LAK run on HfNb2TiSi4 (R3m), neutral Nb vacancy (site 1 of 2), 32-atom cell, from the pure elements (remark: doubtful: it includes the strain energy of another functional's geometry) finished: formation energy = 2.2 eV
DFT (PBE) run on monoclinic ruthenium nickel germanide (RuNiGe2) (P21), (100) face, thickness t = 9.5 Å finished: surface energy = 1.4 J/m²
PBE+D3(BJ) run on MoReS3Se (Pm), Cl substituting for S (site 3 of 6), 8.33% Cl (remark: doubtful: the cells may differ in a second way, such as a distortion that only some of them made, so their differences needn't come from the stated change) finished: density of states within about 0.4 eV of the Fermi level = 0.345 states/eV per atom
DFT (r2SCAN) run on monoclinic Ge1 O16 Si6 Sn1 (C2) finished: volume = 15 Å³ per atom
DFT (r2SCAN) run on orthorhombic osmium antimonide (OsSb2) (Pnnm), tantalum substituting for osmium (Ta_Os), 1 of 8 replaced finished: net spin moment of the cell = 1 μB, largest spin moment on one atom = 0.493 μB
PBE+D3(BJ) run on tetragonal Cu2 S1 Te1 (P4mm) finished: lattice constant a = 3.679 Å, lattice constant c = 5.414 Å, density = 6.497 g/cm³, mean distance to the nearest neighbour = 2.374 Å, mean spacing of the layers = 5.414 Å
DFT (PBE) run on monoclinic As1 Cr1 P1(100) (C2/m), thickness t = 14.6 Å (remark: doubtful) finished: work function = 4.5 eV
MACE-MPA-0 (machine-learned potential) run on trigonal indium aluminum gallium phosphide (In4AlGa3P8) (P3m1) finished: shear modulus (Hill average) = 34.48 GPa, Young's modulus (Hill average) = 89.32 GPa, elastic constant C11 = 121.3 GPa, elastic constant C12 = 57.05 GPa, elastic constant C13 = 41.10 GPa, elastic constant C33 = 133.5 GPa
HSEsol run on monoclinic Hg5 Se1 Te4(010) (Cm), thickness t = 9.1 Å finished: computed smallest direct gap = 1.217 eV
MEAM (force field) run on L12 FePd3 (Pm-3m), (111) surface, 8.8 Å film finished: surface energy = 1.8 J/m²
SCAN run on tetragonal zirconium niobium nitride (Zr3NbN4) (I4/mmm), oxygen substituting for nitrogen (O_N) (site 3 of 4), 6.25% O doping finished: density of states within about 0.4 eV of the Fermi level = 0.375 states/eV per atom
DFT (PBE) run on cubic intermetallic CoAl (P213) finished: density of states within about 0.4 eV of the Fermi level = 0.876 states/eV per atom
DFT (PBEsol) run on MgMnO3 (R-3), neutral Mn vacancy, 40-atom cell finished: net spin moment of the cell = 0.950 μB, largest spin moment on one atom = 2.642 μB
DFT-LDA run on pseudobrookite-type MgTi2O5(001), thickness t = 10.1 Å finished: electron affinity = 4.4 eV
MACE-MPA-0 (machine-learned potential) run on trigonal Ba1 Nb1 O6 Sb1 (P312) finished: formation energy = -2.5 eV per atom
DFT (PBE) run on ScAlN2 (C2) finished: formation energy = -1.4 eV per atom